Simulation summary

| crystal | space group | system | theory | result |
|---|---|---|---|---|
| (001) C49 TiSi₂ surface | #63 | 7.1 Å thick layer | r2SCAN meta-GGA | mean nearest-neighbor separation 2.451 Å; extent of the slab's atomic coordinates along the surface normal 5.561 Å; separation of the closest pair of atoms 2.353 Å |
| rock-salt HfN | Fm-3m | (001) surface, 11.2 Å film | GGA-PBEsol | mean nearest-neighbor separation 2.216 Å; extent of the slab's atomic coordinates along the surface normal 9.194 Å; separation of the closest pair of atoms 2.159 Å |
| NbSi3C4 | R3m | (11-20) surface, 7.8 Å film | r2SCAN meta-GGA | mean nearest-neighbor separation 1.860 Å; extent of the slab's atomic coordinates along the surface normal 6.537 Å; separation of the closest pair of atoms 1.774 Å |
| AlIn₄GaSe₆ | - | atomically thin sheet | GGA-PBE | mean nearest-neighbor separation 2.537 Å; vertical height h between the lowest and highest atoms 5.211 Å; unit cell dimension a 6.884 Å; Ga–neighbour distance averaged over the 4 closest atoms 2.531 Å; In–neighbour distance averaged over the 4 closest atoms 2.701 Å |
| (110) zinc-blende AlAs surface | #216 | 10.1 Å thick layer | GGA-PBE | mean nearest-neighbor separation 2.465 Å; extent of the slab's atomic coordinates along the surface normal 8.553 Å; separation of the closest pair of atoms 2.444 Å |
| (110) rock-salt SrSe surface | - | 8.8 Å thick layer | r2SCAN meta-GGA | mean nearest-neighbor separation 3.018 Å; extent of the slab's atomic coordinates along the surface normal 6.653 Å; separation of the closest pair of atoms 2.997 Å |
| PdAuSn2 | P-3m1 | (11-20) surface, 4.2 Å film | GGA-PBEsol | mean nearest-neighbor separation 2.687 Å; extent of the slab's atomic coordinates along the surface normal 2.922 Å; separation of the closest pair of atoms 2.664 Å |
| (100) Co₂ZrSi₂ surface | #139 | 3.7 Å thick layer | GGA-PBEsol | mean nearest-neighbor separation 2.302 Å; extent of the slab's atomic coordinates along the surface normal 2.437 Å; separation of the closest pair of atoms 2.204 Å |